Calculated properties

When CrF3·3H2O (R3m) is calculated with r2SCAN+U+rVV10, the electron mass (in the ab plane) is 4.1 m_e and the electron mass (along c) is 6.0 m_e.
When C40H28N2NiO6 (P-1) is calculated with r2SCAN+rVV10, the electron mass (at 9° from b) is 1.2 m_e, the electron mass (at 10° from the normal to the bc plane) is 3.1 m_e and the electron mass (at 11° from the normal to the ab plane) is 14 m_e.